[SCAN] ScRhZn4 (F-43m) (remark: doubtful: it includes the strain energy of another functional's geometry): formation energy = -0.57 eV per atom
[DFT-LDA] tetragonal Cs2AgCl7 (I4/mmm): formation energy = -1.36 eV per atom
[WC] beta-niobium monohydride (remark: doubtful: it includes the strain energy of another functional's geometry): formation energy = -0.30 eV per atom
[HSE06 hybrid DFT] rhombohedral NiY2SiO6 (R-3): formation energy = -3.00 eV per atom
[HSE06 hybrid DFT] MoVTe4 (P-6m2) (remark: doubtful: it includes the strain energy of another functional's geometry): formation energy = -0.40 eV per atom
[r2SCAN meta-GGA] monoclinic Ba4PC (P2/m): formation energy = -0.28 eV per atom
[DFT (PBEsol)] orthorhombic NiAsSe (Pmn21): formation energy = -0.34 eV per atom
[DFT (PBEsol)] CdBe4SSe4 (I-4m2): formation energy = -0.76 eV per atom
[DFT (PBEsol)] orthorhombic K3VO4 (tripotassium vanadate) (Imm2): formation energy = -2.11 eV per atom
[WC] Sc3HfZn4 (P4/mmm): formation energy = -0.34 eV per atom
[r2SCAN meta-GGA] rhombohedral La2SnN (R-3m): formation energy = -1.10 eV per atom
[HSE06 hybrid DFT] Hf2ZnN (R-3m) (remark: doubtful: it includes the strain energy of another functional's geometry): formation energy = -0.99 eV per atom
[HSE06 hybrid DFT] Li2PbSe2 (P-3m1): formation energy = -1.06 eV per atom
[HSE06 hybrid DFT] cubic NbVMo2 (F-43m): formation energy = -0.08 eV per atom
[PET-OMat-S (machine-learned potential)] CaLaZnCu (P3m1): formation energy = -0.12 eV per atom
[r2SCAN meta-GGA] cubic Ti4C3N (Pm-3m): formation energy = -1.31 eV per atom
[HSE06 hybrid DFT] InGaAsBi (I212121) (remark: doubtful: it includes the strain energy of another functional's geometry): formation energy = -0.17 eV per atom
[PET-MAD-S 1.6 (machine-learned potential)] trigonal In3Al3P5Sb (P3m1): formation energy = -0.44 eV per atom
[HSE06 hybrid DFT] tetragonal LiAgAl2Te4 (I-4): formation energy = -0.68 eV per atom
[HSE06 hybrid DFT] cubic IrCd2 (Fm-3m): formation energy = 0.30 eV per atom
[MS0] rhombohedral Bi6WO12 (R-3): formation energy = -1.44 eV per atom
[r2SCAN meta-GGA] orthorhombic SnSi2Ge3 (Imm2): formation energy = 0.04 eV per atom
[DFT (PBEsol)] rhombohedral PbSi4C5 (R3m): formation energy = 0.24 eV per atom
[BEEF-vdW] monoclinic Zn2Sn2As3Sb (C2): formation energy = -0.15 eV per atom